First-principles data

Q: What does transition-state theory on optB88-vdW//r2SCAN+rVV10 give for methanesulfonic acid adsorbed on amorphous SiO2 surface with an OH density of 4.1 nm⁻² (supercell area 1.45 nm², p_gas = 10 Pa) (remark: not checked against measurements; one patch of a glass that a learned potential made; the slab has a lower form)?
A: The lg θeq for molecular adsorption at 250 °C, with no reactions considered is -1.6.

Task: estimate the transition-state theory on rev-vdW-DF2//r2SCAN+rVV10 result for pentakis(dimethylamido)tantalum adsorbed on a full inhibitor layer of (dimethylamino)trimethylsilane (bound by SiMe3(NMe2) → SiC5H14N* + ½ H2; 2.0 per nm²), less one molecule per cell, on clean W(110) (supercell area 1.48 nm², p_gas = 10 Pa) (remark: not checked against measurements; its electronic state is in doubt; with estimated vibrations).
Answer: lg θeq for molecular adsorption at 250 °C, with no reactions considered -5.7

Q: What does transition-state theory on HSE06-D3(BJ)//r2SCAN+rVV10 give for RuO4 adsorbed on a full inhibitor layer of butanoic acid (bound by nPrCOOH + NH2* → C4H7O2* + NH3; 4.3 per nm²) on a-Si3N4 with 4.3 NH2/nm² and 4.3 NH/nm² (supercell area 1.16 nm², p_gas = 10 Pa) (remark: not checked against measurements; one patch of a glass that a learned potential made; the slab has a lower form; with estimated vibrations)?
A: The lg θeq for molecular adsorption at 250 °C, with no reactions considered is -7.0.

Task: estimate the transition-state theory on rev-vdW-DF2//r2SCAN+rVV10 result for HfCl4 adsorbed on a full inhibitor layer of trimethylamine (bound by NMe3 → C3H8N* + ½ H2; 3.2 per nm²), less one molecule per cell, on clean Ru(0001) (supercell area 1.57 nm², p_gas = 10 Pa) (remark: not checked against measurements; with estimated vibrations).
Answer: lg θeq for molecular adsorption at 250 °C, with no reactions considered 0.0